First-principles data

We ran vdW-DF2 on acetic acid (CH3COOH) on pristine TiC(100) (associative (non-dissociative) adsorption at 0.82 nm⁻²) and found that its minimum O-Ti distance between adsorbate O and surface Ti is 2.27 Å.